Simulation summary

| Formula | Case | Theory | Remark | Core-level B 1s binding energy (from the vacuum level of the adsorbate-free surface, calibrated to one measured line) [eV] |
|---|---|---|---|---|
| hydroxylated α-Al2O3(0001) surface with 15.3 bridging OH groups per nm² | B atom (bonded to 3 Br, and to O of the surface) of intact adsorbed BBr3, 0.73 nm⁻² coverage | r2SCAN ΔSCF on r2SCAN+rVV10 geometries | its lab check passed, but had no case like this; a bond of the surface opens | 196.95 |
| adsorbate-free Ge(100) with buckled Ge-Ge dimers in a p(2×2) arrangement | B atom (in B2H6; bonded to 4 H) of reacted B2H6 (rearranged), 0.78 nm⁻² coverage | PBEsol ΔSCF on r2SCAN+rVV10 geometries | its lab check passed, but had no case like this; other products may be lower | 193.82 |